formula; symmetry; method; ΔH_f [eV per atom]
Ag2GeTeS2; Cc; r2SCAN+rVV10; -0.18
Mg3FeO4; C2/m; r2SCAN+U; -2.63